Within r2SCAN+U, MnO(SO₄) (space group P4/n, No. 85) is found to have a largest atom-resolved magnetic moment of 2.15 Bohr magnetons, a μ_0M_s of 0.00 T and a FM stabilisation energy against the most favourable competing order of -66.9 meV per magnetic atom.
Within DFT (r2SCAN), EuPO₄ (space group I4₁/amd, No. 141) is found to have a largest atom-resolved magnetic moment of 5.97 Bohr magnetons.
La₃B₂N₄ (space group Immm, No. 71) was studied in DFT (r2SCAN), where its average volume per atom equals 14.2 Å³ per atom.
Th₃PbN (space group Pm3̄m, No. 221) was studied in DFT (r2SCAN), where its average volume per atom equals 25.2 Å³ per atom.